Neutral antisite arsenic on the magnesium sublattice (As$_{\mathrm{Mg}}$) (site 1 of 3) in CdMg$_{3}$CsAs$_{3}$ (space group Pmm2) (32-atom cell) was studied in GW (G0W0@r2SCAN) (remark: doubtful), where its theoretical widest gap in the density of states around E$_{F}$ equals 0.408 eV. A neutral Ce antisite on the Ga site (Ce_Ga) (next to 5 Ga) in CeGa6Pd (space group P4/mmm) (32-atom cell) was studied in PBEsol (remark: doubtful: the cells may be in different spin or electronic states, so their differences needn't come from the stated change), where its total spin magnetic moment of the cell equals 3.072 Bohr magnetons.